Computed values

- ScWN3 (space group P21/m): r2SCAN wavenumber ν̃ of the most intense IR line 633 cm⁻¹, integrated IR intensity (strongest peak) 4221 km/mol, total integrated IR intensity 11114 km/mol, highest polar LO phonon frequency 977 cm⁻¹
- SrVHTeO6 (space group #14), 300 K: r2SCAN single-grain lattice thermal conductivity κl (a axis, 100 nm grain) 1.1 W m⁻¹ K⁻¹, intragranular κ_lat along the b axis (grain size 100 nm) 2.1 W m⁻¹ K⁻¹, lattice thermal conductivity κL of an individual 100 nm crystallite along the c axis 0.91 W m⁻¹ K⁻¹